DFT results

[vdW-DF3-opt2] Cs2O (R-3m, No. 166): heat of formation = -1.18 eV atom⁻¹ [lab value: Cs2O (hexagonal, R-3m): formation enthalpy -346 kJ/mol, or -1.195 eV/atom (298 K)]
[r2SCAN meta-GGA] Cd2MgTeS2 (I-4m2, No. 119): heat of formation = -0.97 eV atom⁻¹
[r2SCAN meta-GGA] AgErF4 (P4/mmm, No. 123): heat of formation = -3.37 eV atom⁻¹
[r²SCAN+U+rVV10] Co3O4 (C2/m, No. 12): heat of formation = -1.06 eV atom⁻¹ [lab value: Co3O4 (cobalt spinel): formation enthalpy -891 kJ/mol]
[r2SCAN meta-GGA] BaRh4Sb12 (Im-3): heat of formation = -0.53 eV atom⁻¹
[DFT (PBE)] YPtBi (F-43m): heat of formation = -1.04 eV atom⁻¹
[r²SCAN+rVV10] BaSc2F8 (Cmmm): heat of formation = -4.23 eV atom⁻¹
[r²SCAN+U] CaMnO2 (Pmmn): heat of formation = -2.61 eV atom⁻¹
[r2SCAN meta-GGA] Al5CoZr (P4/mmm, No. 123): heat of formation = -0.49 eV atom⁻¹
[r²SCAN+rVV10] CoMn2O5(OH) (Pmn21): heat of formation = -1.73 eV atom⁻¹
[r2SCAN meta-GGA] K2Be2MnS4 (C2/c): heat of formation = -1.29 eV atom⁻¹
[r2SCAN meta-GGA] YLuTlF7 (Cmcm, No. 63): heat of formation = -3.92 eV atom⁻¹
[r²SCAN+rVV10] SrI2 (I4/m): heat of formation = -1.89 eV atom⁻¹ [lab value: SrI2 (Pbca): formation enthalpy -135.5 kcal/mol, or -1.959 eV/atom (298 K)]
[r2SCAN meta-GGA] K3Au5Tl (Imma): heat of formation = -0.34 eV atom⁻¹
[r2SCAN meta-GGA] Al2Ni3U (P6/mmm, No. 191): heat of formation = -0.43 eV atom⁻¹
[DFT (PBE)] VCa3N3 (Cmcm, No. 63): heat of formation = -1.06 eV atom⁻¹
[r2SCAN meta-GGA] Be11C4N2 (I4/mmm, No. 139): heat of formation = -0.52 eV atom⁻¹
[DFT (PBE)] BiMgK (P4/nmm, No. 129): heat of formation = -0.49 eV atom⁻¹
[r2SCAN meta-GGA] Co2LaSe2 (I4/mmm, No. 139): heat of formation = -0.78 eV atom⁻¹
[r²SCAN+U] TiRuO4 (P-421m): heat of formation = -2.26 eV atom⁻¹
[r2SCAN meta-GGA] Al4PtRh2Ru (P4/mmm, No. 123): heat of formation = -1.07 eV atom⁻¹
[r2SCAN meta-GGA] NbFeMn2O6 (R3, No. 146): heat of formation = -2.23 eV atom⁻¹
[HSE06 hybrid DFT] MgSrGe2O6 (C2/c, No. 15): heat of formation = -2.32 eV atom⁻¹
[r²SCAN+rVV10] Ga4B9N9Se4 (P3m1): heat of formation = -1.18 eV atom⁻¹